DFT results

1. Sc2In2AlGaN6 (space group Pmm2), 2 + 2 superlattice: DFT-PBE average distance d_avg from Ga to the 6 nearest atoms 2.200 Å